DFT results

Within r2SCAN, ilmenite NaSbO3 (R-3) (at 600 K) is found to have a cubic force at classical thermal amplitudes (% of harmonic) of 19, a percent 4-phonon contribution to τ⁻¹ of heat-carrying phonons of 14 and a percentage of κ_lat carried by phonon coherences of 8.
Rb2SiS3 (C2/m, no. 12) (at 300 K) was studied in r2SCAN+rVV10, where its cubic force at classical thermal amplitudes (% of harmonic) equals 19, its percent 4-phonon contribution to τ⁻¹ of heat-carrying phonons equals 23 and its percentage of κ_lat carried by phonon coherences equals 18.
Within r2SCAN+U, Co10Ge3O16 (R-3m) (at 600 K) is found to have a cubic force at classical thermal amplitudes (% of harmonic) of 23, a percent 4-phonon contribution to τ⁻¹ of heat-carrying phonons of 9 and a percentage of κ_lat carried by phonon coherences of 19.
orthorhombic BiTaO4 (at 300 K) was studied in r2SCAN, where its cubic force at classical thermal amplitudes (% of harmonic) equals 14, its percent 4-phonon contribution to τ⁻¹ of heat-carrying phonons equals 10 and its percentage of κ_lat carried by phonon coherences equals 17.
delta-Ho2Si2O7 (Pnma, no. 62) (at 300 K) was studied in r2SCAN, where its cubic force at classical thermal amplitudes (% of harmonic) equals 13, its percent 4-phonon contribution to τ⁻¹ of heat-carrying phonons equals 4 and its percentage of κ_lat carried by phonon coherences equals 6.
Cu2CdSiTe2Se2 (Fmm2, no. 42) (at 300 K) was studied in r2SCAN+rVV10, where its cubic force at classical thermal amplitudes (% of harmonic) equals 21, its percent 4-phonon contribution to τ⁻¹ of heat-carrying phonons equals 16 and its percentage of κ_lat carried by phonon coherences equals 3.
Within r2SCAN, YPS4 (I41/acd) (at 600 K) is found to have a cubic force at classical thermal amplitudes (% of harmonic) of 23, a percent 4-phonon contribution to τ⁻¹ of heat-carrying phonons of 10 and a percentage of κ_lat carried by phonon coherences of 37.
thenardite-type Cd2SiO4 (at 300 K) was studied in r2SCAN, where its cubic force at classical thermal amplitudes (% of harmonic) equals 15, its percent 4-phonon contribution to τ⁻¹ of heat-carrying phonons equals 10 and its percentage of κ_lat carried by phonon coherences equals 10.